Simulation summary

[PBE0-D3(BJ)//ωB97X-D3(BJ)] gas-phase dissociative electron attachment e⁻ + BMe(OMe) → B(OMe) + CH3⁻ (remark: not checked against measurements): thermochemical threshold energy at 0 K = 2.69 eV
[r2SCAN + transition-state theory] hydrogen interstitial (H_i) in amorphous In-Ga oxide with In:Ga = 1:2, 180-atom supercell, sample 2 (remark: a learned potential made the glass; the activation energy is too high, to judge by measurements): log10 of the defect's diffusivity in cm²/s (at 100 °C, Fermi level at the conduction band minimum, with trapping at charge -1) = -18.5, log10 of the defect's diffusivity in cm²/s (at 200 °C, Fermi level at the conduction band minimum, with trapping at charge -1) = -14.9, log10 of the defect's diffusivity in cm²/s (at 300 °C, Fermi level at the conduction band minimum, with trapping at charge -1) = -12.6, log10 of the defect's diffusivity in cm²/s (at 400 °C, Fermi level at the conduction band minimum, with trapping at charge -1) = -10.9
[ωB97M-V//ωB97X-D3(BJ)] Cl⁻ production by DEA to gas-phase CoCl₂ with CoCl as the neutral fragment (remark: not checked against measurements): thermochemical threshold energy at 0 K = 0.57 eV
[rev-vdW-DF2 with HSE06 band edges] ZnInGaO₄ [R3m], indium-site lithium, μ_i = μ_i(pure element) for every species (remark: not checked against measurements): formation energy with Fermi level in mid gap = 2.96 eV, most stable charge with Fermi level in mid gap = -2 e
[r2SCAN + Boltzmann transport with a constant mean free path] LaRu₄Sb₁₂ [Im-3], structure optimized with r2SCAN (remark: this method missed its lab check): ordinary weak-field Hall coefficient at 295 K (negative if electron-like) = 15.7 ×10⁻¹⁰ m³/C
[ωB97M-V//r2SCAN+rVV10 with a CCSD(T) cluster correction] otherwise H-passivated Ge(001)-2×1 surface, reaction SiH3* → SiH* + H2(g) (elimination from an adsorbed fragment; the group's H leaves with one of its own H atoms) at the two atoms of one dimer (Ge-SiH3 and Ge-H), surface cell area 2.56 nm² (remark: not checked against measurements): activation barrier = 2.33 eV, reverse barrier (from the adsorbed products) = 0.29 eV
[a collision-limit estimate on CCSD(T)//PBE0-D3(BJ)] gas-phase reaction TiCpH3 → TiCpH2 + H (remark: not checked against measurements): log10 of an upper bound on the high-pressure rate constant in s⁻¹ (200 °C) = -9.1, log10 of an upper bound on the high-pressure rate constant in s⁻¹ (300 °C) = -4.4, log10 of an upper bound on the high-pressure rate constant in s⁻¹ (400 °C) = -1.0
[DFT (PBEsol)] Cu monomer on a monolayer of Re strained pseudomorphically to Ru(0001) (remark: not checked against measurements; the added element's arrangement is assumed): hopping diffusion barrier in the easiest direction = 0.140 eV